| Formula | System | Theory | Distance between the hafnium solute and its closest molybdenum neighbor [Å] | Bader charge of the Hf solute [e] | Hafnium solute atomic volume from Voronoi analysis [Å^3] |
|---|---|---|---|---|---|
| Hf at the Σ17 (530)[001] symmetric tilt grain boundary in bcc Mo | most stable site, one solute atom per 0.87 nm² | r2SCAN | 2.75 | 1.27 | 18.7 |